{"compound": "MgNa₂SnSe₄", "space_group": "C2/m", "method": "DFT-PBE", "remark": "doubtful", "electron effective mass m* [mₑ]": 0.44}
{"compound": "ordered AlSe₀.₅S₀.₅", "system": "two-dimensional structure", "method": "HSE06@PBE", "calculated smallest direct gap [eV]": 3.491}
{"compound": "Rh₂VSn", "space_group": "Fm3̄m", "method": "DFT-PBEsol", "density of electronic states g(E) within roughly 0.2 eV on either side of the Fermi level [states/eV per atom]": 1.490, "avg. Fermi velocity v_F [10⁵ m/s]": 1.765, "spin polarisation in the vicinity of the Fermi level [%]": 53.37, "highest spin magnetic moment among all atomic sites [μ_B]": 1.522}
{"compound": "Mg₂ScPO₂", "space_group": "I4/mmm", "system": "at p = 4 GPa", "method": "DFT-PBEsol", "density of electronic states g(E) within roughly 0.2 eV on either side of the Fermi level [states/eV per atom]": 0.018}